- η-AuSn4 (space group Ccce), +6.75% shear strain between [100] and [010]: DFT-r2SCAN density of states within about 0.2 eV of the Fermi energy 0.390 states/eV per atom, τ 0.842 GPa
- Ti5Al (space group Cmmm), +1.6% biaxial strain in the (001) plane: DFT (LDA) (remark: doubtful: the average over energy may be far from the value at the Fermi level itself, and can even change the other way) density of states within about 0.2 eV of the Fermi energy 1.343 states/eV per atom
- SrO4 (space group P2/m): rev-vdW-DF2 density of states within about 0.2 eV of the Fermi energy 1.218 states/eV per atom
- ordered Cd0.5Zn0.5Te (space group P4/mmm): DFT-PBEsol density of states within about 0.2 eV of the Fermi energy 0.495 states/eV per atom, average electron speed at the Fermi level 5.397 10⁵ m/s, G_VRH 23.01 GPa, modulus of elasticity (Hill average) 61.17 GPa, elastic stiffness constant C11 90.01 GPa, elastic stiffness constant C12 51.96 GPa
- SrNiRuGe2 (space group I-4m2), -1.6% biaxial strain in the (100) plane: vdW-DF-cx density of states within about 0.2 eV of the Fermi energy 0.384 states/eV per atom
- Sc4SnGeSe2 (space group P2/m): AM05 density of states within about 0.2 eV of the Fermi energy 0.304 states/eV per atom
- CaIrGaSn (space group Cmc2_1), at 0.5 GPa: DFT-HSE06 density of states within about 0.2 eV of the Fermi energy 0.368 states/eV per atom
- Ti2TaSn (space group P4_2/mmc), +2% biaxial strain in the (001) plane, other dimensions held: DFT-PBEsol density of states within about 0.2 eV of the Fermi energy 1.679 states/eV per atom, E_strain 14.65 meV/atom, half-trace of the in-plane stress tensor (compression negative) 6.182 GPa